First-principles data

Mn2FeB2 (P4/mbm) by r2SCAN → absorption length at 30.4 nm (TDDFT) 24.4 nm, absorption length at 58.4 nm (TDDFT) 6.0 nm, R(30.4 nm) from TDDFT 0.81 %, R(58.4 nm) from TDDFT 29.3 %
Nb3P2 (P4/m), start: r²SCAN by G0W0 from r2SCAN → G0W0 quasiparticle lifetime of electrons 2 eV above the Fermi level 7.0 fs, inelastic mean free path (IMFP) of 2 eV electrons from G₀W₀ 1.9 nm, quasihole lifetime at 2 eV from one-shot GW 8.3 fs, hot-hole inelastic mean free path λh at 2 eV from one-shot GW 1.6 nm, inelastic mean free path (IMFP) of 5 eV electrons from G₀W₀ 0.4 nm
Cd2TeS (P-4m2) by r2SCAN+rVV10, without spin-orbit coupling, over all directions → electron effective mass m* 0.12 m0
wurtz-stannite Cu2HgSiS4 by perturbation theory (r2SCAN) → ε∞ (AMSET input) 8.1
Y4Pd3Ga (Pmm2) by r2SCAN → volumetric mass density 6.81 g cm⁻³, formation energy ΔEcp relative to the most competing phases 20 meV per atom, atomisation energy per atom 4.81 eV atom⁻¹, DOS at the Fermi level 0.64 per eV per atom
YCuTe2 (P3m1) by r2SCAN+rVV10 → volume 27.7 A^3/atom
CaMg2Bi2 (P-3m1) by r2SCAN → high-frequency dielectric constant ε∞ (r2SCAN) 10.80
Na2CdSnS4 (I-4) by r2SCAN's bands fitted to HSE06's (with spin-orbit coupling) → energy gap Eg of the band structure used, at the HSE06+SOC level 2.97 eV
potassium tetrafluoropalladate(II) (C2/m) by rev-vdW-DF2 → volumetric mass density 3.56 g cm⁻³, formation energy ΔEcp relative to the most competing phases -22 meV per atom
La5AsS4 (I4/mmm) by r2SCAN → calculated VBM–CBM gap 0.00 eV
skutterudite CeRu4As12 by Boltzmann equation in r2SCAN → proportion of κL due to wave-like phonon tunnelling at 300 K (Boltzmann equation, r2SCAN) 3.07 %, mean relative phonon linewidth at 300 K (BTE, r2SCAN) 0.53 %
AgCuZnSiTe4 (I-4), (103) surface by r2SCAN+rVV10 → surface energy σ 0.48 J/m²